We ran RPBE-D3//r²SCAN+rVV10 on HBr adsorbed on bare GaP(110) (coverage 0.80 per nm², intact) (remark: the same calculation in r2SCAN+rVV10 missed its lab check; at best metastable, as a reacted form is lower in r2SCAN+rVV10) and found that its adsorption energy (negative if bound) is -0.33 eV.
When C2H6 on the (101) face of fluorinated anatase TiO2 with 5.2 terminal F and 5.2 bridging F per nm² (molecularly adsorbed at 0.86 per nm²) is calculated with ωB97M-V//r²SCAN+rVV10 (remark: not checked against measurements), the adsorption energy (negative if bound) is -0.22 eV.
We ran rev-vdW-DF2 on MoCp2Cl2 adsorbed on Mo(110) precovered with 9.1 NH per nm² (surface cell area 1.75 nm²) (remark: this method missed its lab check on clean surfaces; the layer rearranges into a higher form than its reference, and a lower one may exist; an adsorbed state may be short-lived; the layer has a lower arrangement that the search missed) and found that its adsorption energy (negative if bound) is -1.55 eV.
When NH3 adsorbed on the Ru(10-15) surface with 1.8 preadsorbed acetylacetonate ligands per nm² (1.69 nm² cell, acac: acetylacetonate) is calculated with RPBE//rev-vdW-DF2 (remark: the same calculation in rev-vdW-DF2 missed its lab check on clean surfaces), the adsorption energy (negative if bound) is -0.85 eV.
When SiHCl3 on Si-terminated NiSi2(111) with 8.7 Cl atoms per nm² preadsorbed (surface cell area 1.15 nm²) is calculated with RPBE//rev-vdW-DF2 (remark: the same calculation in rev-vdW-DF2 missed its lab check on clean surfaces; the surface itself rearranges), the adsorption energy (negative if bound) is 0.20 eV and the change in adsorption energy from the clean surface (positive if weaker) is -0.03 eV.
We ran rev-vdW-DF2 on CH3CH2NHCH3 adsorbed on Co/Si-terminated CoSi2(110) (remark: this method missed its lab check) and found that its adsorption energy (negative if bound) is -1.24 eV and its formation energy (against CH4(g), NH3(g) and H2(g)) is 1.20 eV.
When PH3 adsorbate on a hydroxylated monoclinic ZrO2(001) surface with a bridging OH coverage of 7.5 per nm² (molecularly adsorbed at 0.93 per nm²) is calculated with r²SCAN+rVV10 (remark: not checked against measurements), the adsorption energy (negative if bound) is -0.53 eV.
We ran RPBE//rev-vdW-DF2 on ScI3 on the Al/Sc-terminated (111) surface of Al3Sc at an initial CH3CH(CH2)CH3 coverage of 3.4 nm⁻² (surface cell area 1.16 nm²) (remark: the same calculation in rev-vdW-DF2 missed its lab check on clean surfaces; the layer rearranges into a higher form than its reference, and a lower one may exist) and found that its adsorption energy (negative if bound) is 1.70 eV and its change in adsorption energy from the clean surface (positive if weaker) is 3.91 eV.
We ran rev-vdW-DF2//r²SCAN+rVV10 on MoCl5/a-Al2O3 (7.2 F nm⁻²) (molecularly adsorbed at 0.90 per nm²) (remark: not checked against measurements; one small patch, and a learned potential made the glass; the surface is metastable, as it has a lower form; at best metastable, as a reacted form is lower in r2SCAN+rVV10) and found that its adsorption energy (negative if bound) is -1.24 eV.
When the XeF2 adsorption complex on an isolated two-dimensional WS2 single layer (molecularly adsorbed at 0.72 per nm²) is calculated with r²SCAN+rVV10 (remark: not checked against measurements), the adsorption energy (negative if bound) is -0.27 eV.
When AlH2Cl on Al-terminated NiAl(100) is calculated with rev-vdW-DF2 (remark: this method missed its lab check), the adsorption energy (negative if bound) is -2.66 eV and the formation energy (against Al(s), HCl(g) and H2(g)) is -2.84 eV.
We ran RPBE//rev-vdW-DF2 on SiH3N(CH3)2 adsorbed on Si-terminated PtSi(011) (axes b < a < c) with 15.8 Si per nm² adsorbed beforehand (surface cell area 1.58 nm²) (remark: the same calculation in rev-vdW-DF2 missed its lab check on clean surfaces; the surface itself rearranges; the search may have missed a lower arrangement of the layer) and found that its adsorption energy (negative if bound) is 0.09 eV and its change in adsorption energy from the clean surface (positive if weaker) is 0.40 eV.
We ran RPBE-D3//r²SCAN+rVV10 on CoCp(CO)2 adsorbed on bare MgO(100) (molecularly adsorbed at 0.71 per nm²) (remark: not checked against measurements) and found that its adsorption energy (negative if bound) is -0.72 eV.
We ran optB88-vdW//rev-vdW-DF2 on cycloocta-1,5-diene on Ir(100) (cod: 1,5-cyclooctadiene) (remark: the same calculation in rev-vdW-DF2 missed its lab check) and found that its adsorption energy (negative if bound) is -2.72 eV and its formation energy (against CH4(g) and H2(g)) is 5.41 eV.
We ran optB88-vdW//rev-vdW-DF2 on CpH on Rh(100) (remark: the same calculation in rev-vdW-DF2 missed its lab check) and found that its adsorption energy (negative if bound) is -2.53 eV and its formation energy (against CH4(g) and H2(g)) is 3.45 eV.
When CH4 adsorbed on bare Ag(111) (coverage 0.87 per nm², intact) is calculated with vdW-DF2 (remark: the same calculation in r2SCAN+rVV10 missed its lab check), the adsorption energy (negative if bound) is -0.12 eV.
When MoO2Cl2 adsorbed on zinc-blende ZnS(110), with one H2S for each top Zn, a third of them split into SH and H (coverage 0.82 per nm², intact) is calculated with RPBE-D3//r²SCAN+rVV10 (remark: not checked against measurements), the adsorption energy (negative if bound) is -0.66 eV.
We ran optB88-vdW//rev-vdW-DF2 on Al(CH3CH(CH2)CH3)2(iPr-amd) adsorbed on Al/Cu-terminated θ-CuAl2(101) (iPr-amd: N,N'-diisopropylacetamidinate) (remark: the same calculation in rev-vdW-DF2 missed its lab check) and found that its adsorption energy (negative if bound) is -1.38 eV and its formation energy (against Al(s), CH4(g), NH3(g) and H2(g)) is 8.74 eV.
We ran ωB97M-V//r²SCAN+rVV10 on GaEt3 adsorbed on bare monoclinic HfO2(001) (molecularly adsorbed at 0.95 per nm²) (remark: not checked against measurements; the surface is metastable, as it has a lower form) and found that its adsorption energy (negative if bound) is -1.95 eV.
We ran r²SCAN+rVV10 on EtOH adsorbed on bare InAs(110) (molecularly adsorbed at 0.64 per nm²) (remark: this method missed its lab check) and found that its adsorption energy (negative if bound) is -1.00 eV.
When RuH2(PF3)4 adsorbed on Al-terminated RuAl(100) precovered with 1.9 CH3CH(CH2)CH3 per nm² (1.61 nm² cell) is calculated with RPBE//rev-vdW-DF2 (remark: the same calculation in rev-vdW-DF2 missed its lab check on clean surfaces; an adsorbed state may be short-lived), the adsorption energy (negative if bound) is 0.47 eV.
When C2H4 on hydroxylated β-Ga2O3(010) with 5.8 nm⁻² terminal and 5.8 nm⁻² bridging OH (molecularly adsorbed at 0.73 per nm²) is calculated with rev-vdW-DF2//r²SCAN+rVV10 (remark: not checked against measurements), the adsorption energy (negative if bound) is -0.32 eV.
When W(NtBu)2(NMe2)2 adsorbed on bare rutile SnO2(110) (molecularly adsorbed at 0.58 per nm²) is calculated with rev-vdW-DF2//r²SCAN+rVV10 (remark: not checked against measurements; partly dissociated, with a bond stretched by over 18%; the gap nearly closes, so it's sensitive to the cell and method; depends on the slab's thickness), the adsorption energy (negative if bound) is -2.51 eV.
We ran optB88-vdW//rev-vdW-DF2 on MeCpH adsorbed on Al-terminated D023-ZrAl3(110) (MeCpH: 1-methylcyclopentadiene) (remark: the same calculation in rev-vdW-DF2 missed its lab check) and found that its adsorption energy (negative if bound) is -1.22 eV and its formation energy (against CH4(g) and H2(g)) is 5.23 eV.